Computed values

- ZrGe (Cmcm), -1.5% biaxial strain in the (001) plane: OFR2 density of states within about 0.2 eV of the Fermi energy 0.351 states/eV per atom, mean magnitude of the group velocity on the Fermi surface 4.036 10⁵ m/s, strain energy 6.206 meV/atom, average in-plane stress (σ<sub>xx</sub> + σ<sub>yy</sub>)/2 (tensile > 0) -3.566 GPa